At the MS0 level, H4PbNCl3 [R3] shows an electron effective mass of 0.54 mₑ.
According to HSEsol, AlAuZr [P63/mmc] (ε_[11-20] = -3%, uniaxial) has a lowest zone-center optical phonon frequency (negative if imaginary) of -131.8 cm-1.
At the r²SCAN level, SnMoNb6 [Pm-3] (remark: doubtful) shows a D(E) averaged from about 0.2 eV below to about 0.2 eV above EF of 0.610 states/eV per atom.
According to r2SCAN+D3(BJ), PtZr2S4Se2 [P3m1] has an electron effective mass of 0.57 mₑ.
At the PBEsol+D3(BJ) level, BeBa2N2 [I4/mmm] (ε_[100] = -1.5%, uniaxial) shows an elastic strain energy of 1.215 meV atom⁻¹ and a uniaxial stress (+ tensile, − compressive) of -1.355 GPa.
At the GGA-PBEsol level, PbIn2I6 [R3] shows a bulk modulus B0 of 12 GPa.
According to HISS, MoRe2S5Se [Cm] has a calculated min. direct gap of 1.405 eV.
At the vdW-DF-cx level, Cu2Cd2SiGe [P-6m2] (remark: without LO-TO splitting) shows a highest optical phonon frequency at Γ of 281 cm-1.